DFT results

1. cadmium arsenide CdAs2 (space group I4122): WC calculated bandgap energy 0.2 eV; vs observed: band gap 1.0 eV (298 K)
2. Ba9Ge4O (space group C2/m), V_Ba^{0} (14-fold site), 28-site supercell: r²SCAN+D3(BJ)-ATM calculated widest band gap in the vicinity of the Fermi level 0.512 eV, calculated HOMO-LUMO gap 0.000 eV
3. Mg3Ga intermetallic (space group Pm-3m), (111) face, 7.5 Å slab: DFT (LDA) DOS within ~0.2 eV of EF 0.384 states/eV per atom
4. TaSiTe (space group P4/nmm), neutral Si-on-Te antisite, 24-atom cell, from the pure elements: SG4 (remark: doubtful: it includes the strain energy of another functional's geometry) E_f 1.3 eV